DFT results

PBEsol ΔSCF on r²SCAN+rVV10 geometries gives a surface Hf atom (bonded to 4 O and 2 F, and to N of the adsorbate; 0.9 Å below the adsorbate-free surface's top heavy atom; one of 2 alike) beside intact adsorbed Hf(NMe2)4 on monoclinic HfO2(001) after fluorination, with 7.6 F atoms/nm² in bridge sites (coverage = 0.95/nm2) (remark: its lab check passed, but had no case like this; one of several forms of this termination; the surface is metastable, as it has a lower form; its calibration, in a metal, may not carry over; less sure for a transition metal in a compound) a core-level Hf 4f7/2 binding energy (from the vacuum level of the adsorbate-free surface, calibrated to one measured line) of 22.08 eV.